D0a NbPt₃ by DFT (PBEsol) => N(E) within ~0.2 eV of EF 0.599 states/eV per atom
AsP₃Pd₂Sr (Imm2) by MACE-MPA-0 (machine-learned potential) => V/N 21.0 Å3/atom
AlPd₆Ta (P4/mmm) by LAK => N(E) within ~0.4 eV of EF 0.206 states/eV per atom
SnGe5 (P21/m) by r²SCAN+rVV10 (remark: doubtful: it includes the strain energy of another functional's geometry) => ΔEf 0.04 eV per atom